Calculated properties

HSE predicts that NaLaO2 (I41/amd) has a cell volume per atom of 16.4 Å^3/atom.
HSE gives monoclinic calcium tungsten oxide (CaWO4) (#13) a calculated min. direct gap of 5.13 eV.